DFT results

When PtAu7In2 (Amm2) (no spin) is calculated with r2SCAN, the shear modulus is 18 GPa and the Young's modulus of elasticity is 53 GPa.